GFN1-xTB (tight binding) predicts that HgPd7 (Fm-3m) has a longitudinal speed of sound in a polycrystal of 3.444 km/s, a transverse speed of sound in a polycrystal of 1.204 km/s and an elastic Debye temperature of 162.5 K.
PET-OMAD-S (machine-learned potential) gives ZnAu3 (Pm-3m) a longitudinal speed of sound in a polycrystal of 3.285 km/s, a transverse speed of sound in a polycrystal of 1.178 km/s and an elastic Debye temperature of 157.7 K.
GGA-PBEsol gives HgMg3NiRh (C2) a longitudinal speed of sound in a polycrystal of 3.888 km/s, a transverse speed of sound in a polycrystal of 2.001 km/s and an elastic Debye temperature of 256.6 K.
When CdO (cubic, Fm-3m) is measured, the Debye temperature is 415 K. GGA-PBEsol gives CdO (P63/mmc) a longitudinal speed of sound in a polycrystal of 4.635 km/s, a transverse speed of sound in a polycrystal of 1.873 km/s and an elastic Debye temperature of 254.4 K.